{"formula": "Ag3As2O8", "sg": "No. 2", "case": "neutral O vacancy (V_O) (site 1 of 4), 26-atom cell", "xc": "PBEsol+D3(BJ)", "mean density of states in a window of roughly ±0.4 eV centred on EF [states/eV per atom]": 0.348}
{"formula": "NiCu5Al2", "sg": "No. 123", "case": "neutral Ni-on-Cu antisite (Ni_Cu) (next to 4 Al, 6 Cu and 2 Ni), 32-atom cell", "xc": "MS0", "mean density of states in a window of roughly ±0.4 eV centred on EF [states/eV per atom]": 0.388}
{"formula": "ordered Ta2W2.5Mo0.5", "sg": "No. 123", "case": "Ti at the Ta position (Ti_Ta) (site 1 of 2), 1 in 16", "xc": "SG4", "mean density of states in a window of roughly ±0.4 eV centred on EF [states/eV per atom]": 0.641}
{"formula": "HfZr2TiN4", "sg": "P3m1", "case": "neutral Hf-on-Ti antisite, 32-atom cell", "xc": "HSE03", "mean density of states in a window of roughly ±0.4 eV centred on EF [states/eV per atom]": 0.234}
{"formula": "Ta2CuAl5", "sg": "No. 123", "case": "neutral Ta vacancy (V_Ta) (next to 12 Al), 32-atom cell", "xc": "r2SCAN+SOC", "mean density of states in a window of roughly ±0.4 eV centred on EF [states/eV per atom]": 0.405}
{"formula": "SrCuGe", "sg": "P4/nmm", "xc": "LDA", "mean density of states in a window of roughly ±0.4 eV centred on EF [states/eV per atom]": 0.520}
{"formula": "Ba2PtSi", "sg": "No. 38", "case": "Sr at the Ba position (Sr_Ba) (next to 6 Ba, 3 Pt and 4 Si), 1 in 16", "xc": "PBEsol", "mean density of states in a window of roughly ±0.4 eV centred on EF [states/eV per atom]": 0.633}
{"formula": "Ti2MnSe6", "sg": "No. 12", "xc": "r²SCAN", "mean density of states in a window of roughly ±0.4 eV centred on EF [states/eV per atom]": 0.300, "spin polarisation in the vicinity of the Fermi level [%]": 34.36, "largest local magnetic moment (spin contribution) [Bohr magnetons]": 3.324}
{"formula": "6R-tantalum(IV) selenide", "sg": "No. 160", "case": "N at the Se position (N_Se) (site 3 of 4), 1 in 16", "xc": "HSE06+D3(BJ)", "mean density of states in a window of roughly ±0.4 eV centred on EF [states/eV per atom]": 0.454}
{"formula": "Mn5NiS8", "sg": "I-4m2", "case": "Zn substituting for Mn (4-fold site), 1 in 10", "xc": "PBEsol", "mean density of states in a window of roughly ±0.4 eV centred on EF [states/eV per atom]": 0.518, "total spin moment per cell [Bohr magnetons]": 15, "largest local magnetic moment (spin contribution) [Bohr magnetons]": 3.166}
{"formula": "Co2HfSi2", "sg": "I4/mmm", "case": "Ga substituting for Co, 1 in 10", "xc": "HSE06", "mean density of states in a window of roughly ±0.4 eV centred on EF [states/eV per atom]": 0.321}
{"formula": "SrMg11Ni", "sg": "C2/m", "case": "neutral Mg-on-Ni antisite, 52-atom cell", "xc": "PBEsol", "mean density of states in a window of roughly ±0.4 eV centred on EF [states/eV per atom]": 0.531}
{"formula": "MgZr6Al", "sg": "No. 123", "xc": "PBEsol", "mean density of states in a window of roughly ±0.4 eV centred on EF [states/eV per atom]": 0.929}
{"formula": "Ag3Cu2Al", "sg": "No. 156", "xc": "WC", "mean density of states in a window of roughly ±0.4 eV centred on EF [states/eV per atom]": 0.282}
{"formula": "Ta2MoN3", "sg": "Pmc21", "xc": "r2SCAN+SOC", "mean density of states in a window of roughly ±0.4 eV centred on EF [states/eV per atom]": 0.407}
{"formula": "HfZrSbAs", "sg": "P63mc", "xc": "PBEsol", "mean density of states in a window of roughly ±0.4 eV centred on EF [states/eV per atom]": 0.293}
{"formula": "AlB2-type manganese diboride", "case": "Sn at the Mn position (Sn_Mn), 1 in 8", "xc": "LAK", "mean density of states in a window of roughly ±0.4 eV centred on EF [states/eV per atom]": 0.216, "spin polarisation in the vicinity of the Fermi level [%]": -16.85, "total spin moment per cell [Bohr magnetons]": 2.343, "largest local magnetic moment (spin contribution) [Bohr magnetons]": 3.706}
{"formula": "LaAg2Al2", "sg": "No. 129", "xc": "PBEsol", "mean density of states in a window of roughly ±0.4 eV centred on EF [states/eV per atom]": 0.625}
{"formula": "ordered Hf0.25Zr0.25Ti0.5N", "sg": "No. 166", "case": "O at the N position (O_N) (next to 3 Hf and 3 Ti), 25% O", "xc": "r²SCAN", "mean density of states in a window of roughly ±0.4 eV centred on EF [states/eV per atom]": 0.400}
{"formula": "TiNb5", "sg": "No. 12", "case": "Hf at the Ti position (Hf_Ti), 1 in 4", "xc": "PBEsol", "mean density of states in a window of roughly ±0.4 eV centred on EF [states/eV per atom]": 1.427}
{"formula": "In4Au3SnBi", "sg": "No. 156", "case": "Ga at the In position (Ga_In) (site 4 of 4), 1 in 16", "xc": "PBEsol", "mean density of states in a window of roughly ±0.4 eV centred on EF [states/eV per atom]": 0.362}
{"formula": "Ti3Mo2Co", "sg": "No. 123", "xc": "r²SCAN", "mean density of states in a window of roughly ±0.4 eV centred on EF [states/eV per atom]": 1.030, "spin polarisation in the vicinity of the Fermi level [%]": 3.25, "largest local magnetic moment (spin contribution) [Bohr magnetons]": 1.244}
{"formula": "Zr13Re2Te12", "sg": "No. 1", "case": "close pair", "xc": "HSE06", "mean density of states in a window of roughly ±0.4 eV centred on EF [states/eV per atom]": 0.454}
{"formula": "ordered Hf0.25Zr0.125Ti0.625N", "sg": "No. 160", "xc": "r2SCAN-L", "mean density of states in a window of roughly ±0.4 eV centred on EF [states/eV per atom]": 0.403}